DFT results

Crystal & Space group & lab value & Theory & Result \\
\hline
Ba3GeO5 & P-43m & Ba3GeO5 (tetragonal): refractive index = 1.9 (at 589 nm, least principal value) & r2SCAN+D3(BJ) & relative permittivity ε$_{r}$ (electronic contribution, averaged over directions) 3.427; long-wavelength refractive index n$_{∞}$ averaged over polarisation directions 1.851; n$_{e}$ − n$_{o}$ 0.000 \\
Al2B2PAs3 & Cm & - & TASK & hole conductivity effective mass (directional harmonic mean) 0.305 mₑ \\
NaAg$_{4}$I$_{5}$ & I4/mmm & - & PET-OMat-S (machine-learned potential) & G$_{Hill}$ 9.94 GPa; aggregate Young's modulus Y (VRH) 26.69 GPa; C11 40.15 GPa; C12 20.48 GPa; C13 21.96 GPa; C33 45.09 GPa \\
Zr2GaP & R-3m & - & PET-MAD-S 1.6 (machine-learned potential) & softest optical mode frequency at q = 0 (negative if unstable) 148.1 cm^-1 \\